We ran PBEsol on In2SiO (I-42d) and found that its bulk modulus is 73 GPa.
When Ba2Sr7CaMg2 (I4mm, no. 107) is calculated with MACE-MPA-0 (machine-learned potential), the bulk modulus is 14 GPa.
We ran r2SCAN on L12 ScIr3 (Pm-3m) and found that its bulk modulus is 265 GPa.
When ordered HgSe0.4Te0.6 (I-4m2, no. 119) is calculated with PET-OMAD-S (machine-learned potential), the bulk modulus is 44 GPa.